First-principles data

formula	space group	case	theory	result
Be2Al2O5	Cm, no. 8	temperature: 300	r²SCAN	lattice thermal conductivity κL in the c direction at 300 K from the phonon BTE with the r2SCAN functional 17.13 W/mK
Ag2InIrO4	P-31m	temperature: 300, grain: 50, mass of: In, mass: 27.0	Boltzmann equation in r2SCAN, with In's mass set to 27	share of κ_lat due to interband phonon tunnelling at 300 K (r2SCAN, Boltzmann equation, mass substitution on one element) 2.06 %; four-phonon scattering fraction for heat-carrying modes at 300 K from the Boltzmann transport equation with r2SCAN and an altered atomic mass for one element 15.0 %; Λ50 at 300 K (phonon BTE, r2SCAN, mass of one element changed) 124.7 nm; κph,a (300 K, r2SCAN BTE, modified mass for one atomic species) 18.99 W/mK; b-axis lattice thermal conductivity at 300 K (BTE, r2SCAN) with the atomic mass of one element changed 18.99 W/mK; κL along c at 300 K (r2SCAN BTE, mass of one atomic species changed) 10.99 W/mK
NbMnCo2	Fm-3m	-	GGA-PBEsol	ρph(300 K) along the most conductive axis 15.73 μΩ-cm; mean spin polarisation of the phonon-limited current -28 %; abs(mean current spin polarization), e–ph scattering only 28 %; phonon-limited current spin polarization P, maximized over direction 28 %
MnIrP8	P-1	-	GGA-PBEsol	mean atomic volume 14.7 Å3/atom
TiTa3O6	R-3	temperature: 300	Boltzmann equation in PET-MAD, on a structure that the potential relaxed and DFT didn't	proportion of lattice thermal conductivity due to interband phonon tunnelling at 300 K (Boltzmann transport, machine-learned interatomic potential) 3.27 %; relative contribution of four-phonon processes to the scattering of heat-carrying modes at 300 K, from the Boltzmann transport equation with a machine-learned potential 4.9 %; Λ50 at 300 K (phonon BTE, MLIP) 66.4 nm; lattice thermal conductivity along the a axis at 300 K from the Boltzmann transport equation with a machine learning interatomic potential 5.51 W/mK; MLIP-BTE κl ∥ b at 300 K 5.51 W/mK; c-axis phonon thermal conductivity κph at T = 300 K (Boltzmann transport equation, MLFF) 7.08 W/mK
Mn2In2O7	Fd-3m, no. 227	temperature: 300	Boltzmann equation in PET-OMat, on a structure that the potential relaxed and DFT didn't	isotropic average of the lattice thermal conductivity κl at 300 K from MLP-based BTE calculations 3.45 W/mK; phonon thermal conductivity in the direction of highest conductivity at 300 K from Boltzmann transport calculations with an ML potential 3.45 W/mK; lattice thermal conductivity along the least conductive direction at 300 K (BTE, machine-learned potential) 3.45 W/mK; κph anisotropy ratio (max/min, 300 K, MLFF + BTE) 1.00; MLIP-BTE average κ_lat at 300 K with no isotope scattering 3.45 W/mK; mean relative phonon linewidth at 300 K (BTE, machine-learning potential) 4.13 %
CuBO2	I-42d, no. 122	temperature: 300, grain: 20	Boltzmann equation in PET-MAD, on a structure that the potential relaxed and DFT didn't	average lattice thermal conductivity at 300 K for a grain size of 20 nm (BTE, machine-learning potential) 3.96 W/mK
Tl2HgS4	P212121	-	r2SCAN+rVV10	formation energy per atom -0.23 eV per atom